DFT results

crystal & symmetry & theory & net magnetic moment μ [μB per atom] \\
\hline
ScAlF$_{6}$ & Fm$\bar{3}$m & PBE0 & 0.00 \\
CaY$_{2}$SnO$_{6}$ & P$\bar{1}$ & PBE & 0.00 \\
TlLaCd$_{2}$S$_{4}$ & R$\bar{3}$m & r2SCAN+rVV10 & 0.00 \\
Ca$_{2}$AuZnGe$_{2}$ & Pmc2$_{1}$ & r2SCAN & 0.00 \\
Li$_{2}$Zr$_{6}$Ru$_{3}$Cl$_{6}$ & R$\bar{3}$ & r2SCAN+rVV10 & 0.00 \\
Li$_{5}$AgAs$_{2}$ & R3m & r2SCAN+rVV10 & 0.00 \\
RhAgCd2H2 & P4/mmm & r2SCAN & 0.00 \\
(H$_{3}$O)K$_{3}$(HSO$_{4}$)$_{4}$ & P1 & r2SCAN+rVV10 & 0.00 \\
Ba$_{2}$PtSn & Cmcm & HSE06 & 0.00 \\
AlCrO$_{3}$ & R$\bar{3}$ & r2SCAN+U & 0.00 \\
Be3Se2S & Cmc21 & HSEsol & 0.00 \\
LiCoCl3 & R3c & r2SCAN & 0.00 \\